DFT results

free-standing ZrO2 slab (parent phase: antipolar orthorhombic Pbca, orientation: (100), cation layers: 2), indexed with a = 10.1 Å, b = 5.3 Å, c = 5.1 Å, no adsorbates / r²SCAN+rVV10 (remark: not checked against measurements) / bond length averaged over cation layer 1 as counted from each of the two surfaces: 2.076 angstrom
M-phase (P21/c) HfO2 (111) film with 10 layers of metal ions and vacuum on both sides, uncovered surfaces / r²SCAN+rVV10 (remark: not checked against measurements) / bond length averaged over cation layer 1 as counted from each of the two surfaces: 2.100 angstrom / bond length averaged over cation layer 2 as counted from each of the two surfaces: 2.122 angstrom / bond length averaged over cation layer 3 as counted from each of the two surfaces: 2.124 angstrom / bond length averaged over cation layer 4 as counted from each of the two surfaces: 2.125 angstrom / bond length averaged over cation layer 5 as counted from each of the two surfaces: 2.125 angstrom